crystal, case, functional, remark, "integrated absorption intensity A gained per cell, as for one IR line of equal height [km/mol]"
clean Si(001)-(2×1) surface, "gain peak (mostly the Si-H stretch of SiH bonded to three Si) in the infrared difference spectrum (after less before, reacting groups only, field normal to the surface, 20 cm-1 line width) of the step AsH3(g) → AsH2* + H* (at the two atoms of one dimer (bare Si and bare Si)), 2.4 nm² cell", r²SCAN+rVV10, "not checked against measurements; this method's intensities are noisy on Si and Ge, and weak ones by twofold or more; the product may have lower forms", 12
"hydroxylated α-cristobalite SiO2(101) (single silanols, 4.9 OH/nm²)", "gain peak (mostly the umbrella of CH3 bonded to C) in the infrared difference spectrum (after less before, reacting groups only, field normal to the surface, 20 cm-1 line width) of the step O-H* + Mo(NtBu)2(NMe2)2 → O-Mo(NtBu)2(NMe2)* + HNMe2, 1.6 nm² cell", r²SCAN+rVV10, not checked against measurements; the product may have lower forms, 12